low-density a-InGaZnO4 (ρ = 5.24 g/cm³), In atom (bonded to 5 O and 1 H; to 6 O without the defect; 2.25 Å from the defect) at an O vacancy holding two H (charge 0; as two H on metals; the missing O was bonded to 2 In and 1 Ga; nearest metals Ga at 1.8 Å, In at 2.3 Å, In at 2.4 Å, Ga at 3.2 Å and Ga at 3.4 Å) by LAK on r²SCAN geometries (remark: such values missed their lab check, which had only other elements; a learned potential made the glass) -> ¹¹⁵In NQCC (C_Q) -128 MHz
amorphous phase of In-Ga-Zn-O with 2:1:1 cation stoichiometry, In atom (bonded to 6 O at 2.11 to 2.62 Å), defect-free, quenched sample 6 by HSE06 on r²SCAN geometries (remark: such values missed their lab check, which had only other elements; a learned potential made the glass) -> ¹¹⁵In NQCC (C_Q) 338 MHz